Simulation summary

Compound	Space group	Case	Method	Remark	Result
CoNiSi4(100)	C2/m	film thickness 12.3 Å	DFT (PBEsol)	-	work function 4.94 eV
TaWMo(100)	I4mm	film thickness 7.9 Å	EAM (force field)	-	surface energy 2.64 J/m²
HfZrS2Te2	Pm	2D sheet, 1-layer	PBE+D3(BJ)	-	mean distance to the nearest neighbour 2.650 Å; height between the outermost atoms 3.249 Å; lattice constant a 3.765 Å; lattice constant b 6.518 Å
TiRhCoAl	P4mm	(110) surface, 6.4 Å film	RPBE	doubtful: it includes the strain energy of another functional's geometry	surface energy 1.49 J/m²
Ni2Si	Pnma	Au substituting for Ni (site 2 of 2), 6.25% Au	DFT (PBEsol)	-	lattice constant a 4.967 Å; lattice constant b 3.744 Å; lattice constant c 7.081 Å; mean distance from the doped site to its 13 nearest neighbours 2.629 Å; change in volume per atom 3.345 %
Be6Te5S	Cm	-	DFT (PBEsol)	-	hole mass (harmonic mean over directions) 0.307 m_e; shear modulus (Hill average) 43.68 GPa; Young's modulus (Hill average) 107.0 GPa; highest zone-centre vibration of the computed cell 532.4 cm⁻¹; energy of mixing from BeS and BeTe in the F-43m structure 37.04 meV/atom; Poisson's ratio (Hill average) 0.224
MoP	P3m1	phosphorus-site carbon (C_{P}), sublattice concentration 1/18	DFT (r2SCAN)	-	substitution energy 2.29 eV
SrZn2Sb2(10-11)	P-3m1	film thickness 13.8 Å	r2SCAN+D4	doubtful: it includes the strain energy of another functional's geometry	surface energy 0.71 J/m²